r²SCAN gives an O atom (bonded to 2 Ga and 1 Zn; 3.95 Å from the defect) at interstitial H (charge -1; as a hydroxyl; nearest metals Zn at 2.4 Å, Ga at 2.5 Å, In at 2.6 Å, In at 2.7 Å and Zn at 3.0 Å) in amorphous InGaZnO4 (cooled at 3 K/ps) (remark: not checked against measurements; a learned potential made the glass; it may ionize in a larger cell; metals trap two of the electrons, and in HSE06 such forms are almost never as stable as charge +1; includes a lasting rearrangement of the glass; without the cell's charged background, about 0.2 eV higher per unit of positive charge; with the core hole its sign may differ) a ΔEB(O 1s, initial state) with respect to the pristine-film O average of 0.26 eV and an O 1s binding energy shift without final-state effects, relative to the same atom in the absence of the defect of 0.40 eV.

r²SCAN gives an O atom (bonded to 3 In; 3.75 Å from the defect) at interstitial H (charge -1; as a hydroxyl; nearest metals Ga at 2.4 Å, In at 2.8 Å, In at 3.0 Å, In at 3.1 Å and In at 3.1 Å) in a-In–Ga–Zn–O with cation ratio In:Ga:Zn = 10:1:1 (remark: not checked against measurements; a learned potential made the glass; metals trap two of the electrons, and in HSE06 such forms are almost never as stable as charge +1; includes a lasting rearrangement of the glass; without the cell's charged background, about 0.2 eV higher per unit of positive charge; with the core hole its sign may differ) a ΔEB(O 1s, initial state) with respect to the pristine-film O average of -0.32 eV and an O 1s binding energy shift without final-state effects, relative to the same atom in the absence of the defect of -0.06 eV.

r²SCAN predicts that an O atom (bonded to 3 Ga; 2.91 Å from the defect) at an O vacancy (charge +2; the missing O was bonded to 3 Ga; nearest metals Ga at 2.3 Å, Ga at 2.6 Å, Ga at 2.8 Å, Ga at 2.8 Å and Zn at 2.9 Å) in a-In–Ga–Zn–O with cation ratio In:Ga:Zn = 1:3:2 (remark: not checked against measurements; a learned potential made the glass; without the cell's charged background, about 0.2 eV higher per unit of positive charge; with the core hole its sign may differ) has a ΔEB(O 1s, initial state) with respect to the pristine-film O average of 0.30 eV and an O 1s binding energy shift without final-state effects, relative to the same atom in the absence of the defect of -0.06 eV.

r²SCAN predicts that an O atom (bonded to 3 Ga; 2.68 Å from the defect) at interstitial H (charge -1; as H on metal; nearest metals Ga at 1.5 Å, Ga at 2.9 Å, Ga at 2.9 Å, Ga at 3.0 Å and Ga at 3.0 Å) in amorphous Ga2O3 (remark: not checked against measurements; a learned potential made the glass; usually not the lowest form at this charge; includes a lasting rearrangement of the glass; without the cell's charged background, about 0.2 eV higher per unit of positive charge; with the core hole its sign may differ) has a ΔEB(O 1s, initial state) with respect to the pristine-film O average of 0.03 eV and an O 1s binding energy shift without final-state effects, relative to the same atom in the absence of the defect of -0.06 eV.